DFT results

cubic diamond (carbon), (V_C + H_i) complex, q = 0, S = 3/2, approximately C_3v symmetry by HSE06 (remark: a state with opposed spins is lower; not HSE06's ground state) → sum of C atomic spin populations 2.81 electrons, sum of H atomic spin populations 0.19 electrons
4H-SiC [P63mc], Mn on Si's site, 4H polytype, charge +1, spin 1, on the hexagonal site of Si, about C3v symmetry by r2SCAN on HSE06 geometries (remark: may be spin-contaminated) → sum of C atomic spin populations -0.47 electrons, sum of Mn atomic spin populations 2.33 electrons, sum of Si atomic spin populations 0.14 electrons
α-quartz SiO2 [P3221], C on Si's site next to interstitial H, charge 0, spin 1/2, about C1 symmetry by HSE06 (remark: this charge is never the stable one) → sum of C atomic spin populations 0.67 electrons, sum of H atomic spin populations 0.01 electrons, sum of O atomic spin populations 0.30 electrons, sum of Si atomic spin populations 0.02 electrons
diamond cubic silicon [Fd-3m, No. 227], (C_i + N_i) complex, q = 0, S = 1/2, approximate Cs symmetry by DD-PBE0 on HSE06 geometries → sum of C atomic spin populations 0.49 electrons, sum of N atomic spin populations 0.00 electrons, sum of Si atomic spin populations 0.51 electrons
β-silicon nitride [P6_3/m, No. 176], (C_Si + V_N) complex, defect charge 0, S = 1/2, N position (3 × Si, d_avg = 1.73 Å), ~Cs point symmetry by DD-PBE0 on HSE06 geometries → sum of C atomic spin populations 0.62 electrons, sum of N atomic spin populations 0.25 electrons, sum of Si atomic spin populations 0.12 electrons
monoclinic hafnia [P2_1/c, No. 14], (C_O + V_O) complex, S = 1/2 center of charge -1 and roughly C1 symmetry, on one O site coordinated by 4 Hf at 2.20 Å on average and another by 3 Hf at 2.08 Å on average by DD-PBE0 on HSE06 geometries → sum of C atomic spin populations 0.06 electrons, sum of Hf atomic spin populations 0.66 electrons, sum of O atomic spin populations 0.28 electrons